According to r²SCAN, Ag2Au7 (P-31m, no. 162) has a density of 16.84 g/cm³, a mean distance to the nearest neighbour of 2.901 Å, a lattice constant a of 5.038 Å, a lattice constant c of 7.154 Å and a mean distance from the Ag site to its 12 nearest neighbours of 2.904 Å. At the HSE level, NiPd2Sn4 (Cm, no. 8) ((010)-plane biaxial strain: -1.5%) shows a calculated band gap of 0.0 eV.